Crystal  Space group  System  Method  Remark  Result
InGaZnO4  P2/m  zinc divacancy (V_Zn–V_Zn), Ga and Zn ordered in rows, charge -1, spin 1/2, about C1 symmetry, nucleus: In with 6 O at 2.08 to 2.27 Å, 2.27 Å from the atom with the most spin  PBEsol on HSE06 geometries  -  ¹¹⁵In nuclear quadrupole coupling constant -192 MHz; integrated spin magnetization in the atom's Voronoi volume 0.002 electrons
bixbyite In2O3  Ia-3  interstitial N (N_i), charge +1, spin 1, about C1 symmetry, nucleus: In with 6 O at 2.07 to 2.25 Å, 2.94 Å from the atom with the most spin  PBEsol on HSE06 geometries  -  ¹¹⁵In nuclear quadrupole coupling constant 243 MHz; integrated spin magnetization in the atom's Voronoi volume 0.014 electrons
ZnO  -  In dopant on a Zn site complexed with the Zn vacancy (In_Zn–V_Zn), charge +1, spin 1, about Cs symmetry, nucleus: In with 4 O at 1.99 to 2.14 Å, part of the defect, 4.57 Å from the atom with the most spin  DFT-HSE06  the sign means little, as η is near 1  ¹¹⁵In nuclear quadrupole coupling constant 229 MHz; η 0.93